{"formula": "rearranged form of amorphous Si3N4 with NH2 and NH", "case": "one impact of a neutral 25 eV O atom, incident along the normal, on a line that passes 1.12 Å from N 4.2 Å below the top and 0.41 Å from Si 5.2 Å below the top, slab at 0 K, depths below the host's highest atom, negative above it", "xc": "r²SCAN molecular dynamics", "remark": "one trajectory, not a mean; a learned potential made the glass", "kinetic energy of the projectile (at 0.5 fs) [eV]": 25.08, "kinetic energy of the projectile (at 4.1 fs) [eV]": 25.13, "kinetic energy of the projectile (at 7.8 fs) [eV]": 25.18, "kinetic energy of the projectile (at 11.4 fs) [eV]": 25.22, "kinetic energy of the projectile (at 15 fs) [eV]": 25.25, "kinetic energy of the projectile (at 18.6 fs) [eV]": 25.39}
{"formula": "fluorite calcium difluoride", "case": "Sn interstitial (Snᵢ), ground-state configuration along the migration path", "xc": "DFT (PBEsol)", "remark": "depends on the cell's size; a rival form or path lies close; not checked against measurements", "lowest principal value of the elastic dipole (positive if it expands the crystal) (charge 0) [eV]": 16.0, "middle principal value of the elastic dipole (positive if it expands the crystal) (charge 0) [eV]": 17.3, "highest principal value of the elastic dipole (positive if it expands the crystal) (charge 0) [eV]": 20.3}
{"formula": "an interstitial O2 molecule in amorphous Ga-Zn oxide (Ga:Zn = 2:1)", "case": "mean over sites beside voids", "xc": "r2SCAN meta-GGA", "remark": "a learned potential made the glass; not checked against measurements, and a related check on crystals missed", "effective correlation energy U [eV]": 0.08}
{"formula": "bare Ir(111) surface", "case": "band of the scissor of CH2 bonded to C and Zn (one mode per cell) at the reacting site before the step ZnEt* → Zn* + Et* (earlier: ZnEt2 dissociates at its bond to Et), cell covering 1.0 square nanometres", "xc": "DFT (PBEsol)", "remark": "not checked against measurements", "infrared intensity (per cell, field normal to the surface) [km/mol]": 0.4}